DFT results

With PET-OMat-S (machine-learned potential), we obtain for Ag$_3$CuAl$_2$ (P3m1) a Hill-averaged shear modulus G$_H$ of 27.52 GPa, a VRH Young's modulus of 75.09 GPa, a single-crystal elastic constant C11 of 130.4 GPa, a single-crystal elastic constant C12 of 72.24 GPa, a single-crystal elastic constant C13 of 67.79 GPa and a single-crystal elastic constant C33 of 157.1 GPa. With SevenNet-l3i5+D3(BJ) (machine-learned potential), we obtain for In$_3$GaAl$_2$P$_4$As$_2$ (Cm) a Hill-averaged shear modulus G$_H$ of 33.28 GPa, a VRH Young's modulus of 85.32 GPa, an ω$_{max}$(Γ) of the simulation cell of 415.0 cm^-1, an alloy formation enthalpy from the Cm parent compounds Ga$_2$AlP$_2$As and In$_2$AlP$_2$As of -7.018 meV atom⁻¹, a Poisson's ratio (Hill) of 0.282 and an empirically estimated Vickers hardness of 5.026 GPa. Calculations on CuSbN$_2$ (I-42d) with PET-OMAD-S (machine-learned potential) yield a Hill-averaged shear modulus G$_H$ of 34.89 GPa, a VRH Young's modulus of 96.36 GPa, a single-crystal elastic constant C11 of 154.2 GPa, a single-crystal elastic constant C12 of 119.4 GPa, a single-crystal elastic constant C13 of 122.4 GPa and a single-crystal elastic constant C33 of 180.9 GPa. Calculations on HfNb$_2$Mn (Immm) with MACE-MPA-0 (machine-learned potential) yield a Hill-averaged shear modulus G$_H$ of 57.52 GPa, a VRH Young's modulus of 153.0 GPa, a Poisson's ratio (Hill) of 0.330, a polycrystalline longitudinal elastic wave velocity v$_l$ of 4.710 km/s, a v$_t$ (polycrystal) of 2.371 km/s and a Debye temperature Θ$_D$ from the average sound velocity of 307.8 K. With PBEsol, we obtain for Ga3NPSb (P3m1) a Hill-averaged shear modulus G$_H$ of 29.45 GPa, a VRH Young's modulus of 78.27 GPa, a single-crystal elastic constant C11 of 109.6 GPa, a single-crystal elastic constant C12 of 61.36 GPa, a single-crystal elastic constant C13 of 48.45 GPa and a single-crystal elastic constant C33 of 153.8 GPa. Calculations on ZnHgSnGeP$_4$ (I-4) with PET-OMat-S (machine-learned potential) yield a Hill-averaged shear modulus G$_H$ of 36.02 GPa, a VRH Young's modulus of 90.87 GPa, a single-crystal elastic constant C11 of 95.73 GPa, a single-crystal elastic constant C12 of 47.17 GPa, a single-crystal elastic constant C13 of 48.19 GPa and a single-crystal elastic constant C33 of 92.90 GPa. Calculations on MgZnSe2 (Pmn21) with SevenNet-0 (machine-learned potential) yield a Hill-averaged shear modulus G$_H$ of 13.74 GPa, a VRH Young's modulus of 37.43 GPa, an ω$_{max}$(Γ) of the simulation cell of 284.4 cm^-1, an alloy formation enthalpy from the P42/mnm parent compounds MgSe and ZnSe of 8.898 meV atom⁻¹, a Poisson's ratio (Hill) of 0.362 and a polycrystalline longitudinal elastic wave velocity v$_l$ of 4.040 km/s. With SevenNet-0+D3(BJ) (machine-learned potential), we obtain for AlVO$_4$ (Cmcm) a Hill-averaged shear modulus G$_H$ of 48.06 GPa, a VRH Young's modulus of 124.5 GPa, a Poisson's ratio (Hill) of 0.295, a polycrystalline longitudinal elastic wave velocity v$_l$ of 6.805 km/s, a v$_t$ (polycrystal) of 3.671 km/s and a Debye temperature Θ$_D$ from the average sound velocity of 548.3 K.